DFT results

H interstitial near the amorphous ZrO2/amorphous Al2O3 interface, depth of 0.3 Å in amorphous Al2O3 from interface 2, 1 O neighbor(s) in charge state +1, 2 Zr neighbor(s) in charge state -1 by HSE (remark: one site in one model; a metastable level; the H stays a proton, with its electrons on the stack's own atoms; this method missed its lab check; includes rebonding) => vertical level above valence band of amorphous ZrO2 (charge 0 to +1) 3.37 eV, relaxation energy after the vertical transition (charge 0 to +1) 1.34 eV, mass-weighted displacement ΔQ between the charge states (+1/0) 3.8 amu^½ Å